Simulation summary

Formula	System	Theory	Remark	Result
amorphous phase of In-Ga-Zn-O with 3:1:2 cation stoichiometry	O atom (bonded to 3 In and 1 Ga; to 2 In and 1 Ga without the defect; 2.49 Å from the defect) at an O vacancy holding one H (charge -1; as H on metal; the missing O was bonded to 3 In and 1 Ga; nearest metals In at 2.0 Å, Ga at 2.1 Å, In at 2.2 Å, In at 2.2 Å and Zn at 3.3 Å)	r2SCAN	not checked against measurements; a learned potential made the glass; it may ionize in a larger cell; metals trap two of the electrons, and in HSE06 such forms are almost never as stable as charge +1; without the cell's charged background, about 0.2 eV higher per unit of positive charge; with the core hole its sign may differ	initial-state O 1s binding-energy shift (relative to its element's mean in the defect-free film) 0.25 eV; initial-state O 1s binding-energy shift (relative to the same atom without the defect) 0.28 eV
H_i defect in amorphous In-Mg oxide, cation ratio In:Mg = 5:1	sample average, E$_F$ set to the CBM, μ = ½E(H$_2$)	HSE06 (relaxed in HSE06)	a learned potential made the glass; not checked against measurements	formation energy at the most stable site (charge +1) -1.42 eV; formation energy at the most stable site (charge -1, counting only the hydride at -1) 1.07 eV